tetragonal Sr3V2H2O5 (#139)
functional: r2SCAN
ρ: 4.64 g/cc
E_coh: 5.14 eV atom⁻¹
DOS(EF): 0.172 per eV per atom